compound; symmetry; method; ΔHf [eV atom⁻¹]; experiment
Th4LiSb2Te3; P6_3/mmc; r²SCAN+rVV10; -1.19; -
Au2InGa2Sn; Fmm2; r²SCAN+rVV10; -0.04; -
NiPrAs2; P4_2/mmc; PBEsol; -0.91; -
SrLaNi2O6; R32; r²SCAN+U; -2.12; -
PbBaTlF5; Ama2; r²SCAN; -2.96; -
Mg3B2O6; Pnnm; PBEsol; -2.71; -
AlInO3; R3c; r²SCAN; -2.52; -
AuPtNb; P4mm; r²SCAN; -0.43; -
TiSrF6; R-3; r²SCAN; -3.93; -
D022 VNi3; I4/mmm; PBE; -0.25; -
UPaAs4; P2_1/m; r²SCAN; -0.92; -
CdSO4; I-4; r²SCAN; -1.45; CdSO4 (Pmn21): formation enthalpy = -926.17 kJ/mol (298 K)
ZrSiTe; Cmcm; PBE; -0.81; -
YTi2Si; Cmcm; r²SCAN; -0.54; -
NaCl-type KI; -; r²SCAN+rVV10; -1.69; formation enthalpy = -327.9 kJ/mol (298 K)
beta-VO5P; Pnma; r²SCAN; -2.43; VO5P (phase not stated): formation enthalpy = -1658.5 kJ/mol (298 K)
Ti2B2C; R-3m; PBEsol; -1.04; -
ReOsSi3; P-4c2; r²SCAN; -0.24; -
Cu3Pd; Fm-3m; PBE; -0.06; -
Cu3K3Se2S; Cmcm; r²SCAN+rVV10; -0.81; -
CuLaSrO4; I4mm; r²SCAN; -2.50; -
CdI; P-3m1; r²SCAN+rVV10; -0.48; -
PdBaSb; P6_3/mmc; r²SCAN; -1.03; -
WP2; Cmc21; r²SCAN; -0.41; -
TiBH; R-3m; r²SCAN; -0.82; -
Nb2Ti3Ge3; Cm; r²SCAN; -0.65; -
Ga2Zr; Cmcm; r²SCAN; -0.49; -
Hg5P2Cl4; P2_1; r²SCAN+rVV10; -0.53; -
Ca2CeO4; Pbam; r²SCAN; -3.39; -
TbInP2O8; I-4m2; r²SCAN; -2.75; -
Al2Hf2MgLi; P-4m2; PBE; -0.10; -
CaNaSb3O9; P-1; r²SCAN; -1.92; -